Q: What does r²SCAN+rVV10 give for monoclinic ZrRhSbSe5 [P2_1/m]?
A: The heat of formation is -0.79 eV atom⁻¹.

Q: What does r²SCAN+DMFT on the frontier bands at 600 K, paramagnetic give for tetragonal VBa3O5 [I4/mcm]?
A: The PM-phase gap of the frontier-band model within DMFT is 1.9 eV and the lasting local magnetic moment from dynamical mean-field theory for the frontier bands is 1 μB.

Q: What does r²SCAN+rVV10 give for La2SiN2S2 [C2221] (remark: the magnetic order is undecided)?
A: The net magnetization is 0.03 μ_B/atom.

Q: What does DFT (r2SCAN) give for rhombohedral Th2CeP2N2 [R-3m]?
A: The modulus of elasticity in shear is 56 GPa and the tensile modulus is 144 GPa.

Task: estimate the DFT (r2SCAN) result for orthorhombic AlBiO3 [Pna2_1].
Answer: heat of formation -2.22 eV atom⁻¹

Q: What does hybrid DFT (HSE06) give for tetragonal Al2TeO6 [P4_2/mnm]?
A: The net magnetization is 0.00 μ_B/atom.

Task: estimate the DFT (r2SCAN) result for MoCrAl2Ge2 [C2].
Answer: net magnetization 0.33 μ_B/atom

Task: estimate the r²SCAN+rVV10 result for monoclinic TiGeNbTe4 [Cm].
Answer: heat of formation -0.45 eV atom⁻¹

Q: What does r²SCAN+rVV10 give for orthorhombic MoCaO3 [Imma]?
A: The net magnetization is 0.00 μ_B/atom.

Task: estimate the r²SCAN+U result for monoclinic GaFeNiMgO5 [Cm].
Answer: calculated E_g 1.83 eV

Task: estimate the r²SCAN+DMFT at 600 K with a fixed double counting result for orthorhombic CoLi2N [Immm] (double counting: fixed, bands: r2scan, kelvin: 600).
Answer: magnetic-ion contribution to the states at the poorer edge of the DMFT gap (0 if there is no gap or a wide band sets it) 0.00 %

Task: estimate the r²SCAN+rVV10 result for triclinic Sc4As2S3 [P-1].
Answer: heat of formation -1.92 eV atom⁻¹

Q: What does DFT (r2SCAN) give for orthorhombic Al4NiCo3Mn [Cmmm]?
A: The heat of formation is -0.48 eV atom⁻¹.

Q: What does r²SCAN+rVV10 give for orthorhombic Sn2Pb2RbCs3 [Ibca]?
A: The average volume per atom is 44.8 Å³/atom.

Q: What does r²SCAN+rVV10 give for monoclinic Ag2SbXeF11 [C2/c]?
A: The average volume per atom is 15.3 Å³/atom.

Task: estimate the r²SCAN+rVV10 result for hexagonal Zr3PbO2 [P6_3/mmc].
Answer: average volume per atom 18.5 Å³/atom